{"compound": "partially Cl-substituted H–Si(111), one H per top Si atom before 5.2 H→Cl exchanges per nm²", "system": "one impact of a neutral 25 eV Ar atom, incidence along the surface normal, impact parameter 1.16 Å with respect to Cl at height 2.0 Å and 1.16 Å with respect to Si at depth 0.1 Å, surface temperature 0 K, depth counted downward from the top host atom", "method": "r²SCAN molecular dynamics", "remark": "one trajectory, not a mean", "projectile depth after 1.2 fs [Å]": -5.49, "projectile depth after 7.1 fs [Å]": -4.84, "projectile depth after 13 fs [Å]": -4.20, "projectile depth after 19 fs [Å]": -3.57, "projectile depth after 24.1 fs [Å]": -3.11, "projectile depth after 26.8 fs [Å]": -2.90}